compound	symmetry	theory	remark	magnetic moment [μB per atom]
Ac4Cu3IrO12	C2/m	DFT (r2SCAN)	-	0.0
rhombohedral EuYbPCl	R3m, rhombohedral	DFT (r2SCAN)	the magnetic order is undecided	1.7
hexagonal Zr5RhSb3	P63/mcm, hexagonal	DFT (PBE)	-	0.0
cubic K2ReBr6	Fm-3m	DFT (PBE)	-	0.0
orthorhombic SrLuCuS3	Cmcm, orthorhombic	HSEsol	-	0.0
orthorhombic LuRe2OsSi2	Amm2, orthorhombic	DFT (r2SCAN)	-	0.0
Na2Pt6Tl5	P6/mmm	DFT (r2SCAN)	-	0.0
O3-NaVO2	-	r2SCAN+U+rVV10	-	0.0